Computed values

Within DFT (PBEsol), a neutral H interstitial in In6Ga (C2/m) (28-atom cell, In-rich) is found to have an E_form of 0.60 eV.
A neutral N vacancy (V_N) in InTi3N (Cmmm) (30-atom supercell, elemental reference states) was studied in r2SCAN meta-GGA, where its E_form equals 4.97 eV.
A neutral Ir vacancy in Mg2IrAl3 (R-3m) (24-atom cell, from the pure elements) was studied in HSE06 hybrid DFT (remark: doubtful: it includes the strain energy of another functional's geometry), where its E_form equals 2.71 eV.
Within SOGGA11, a neutral Sc vacancy (V_Sc) in ZnPdCoSc (F-43m) (32-atom supercell, elemental reference states) (remark: doubtful: it includes the strain energy of another functional's geometry) is found to have an E_form of 1.98 eV.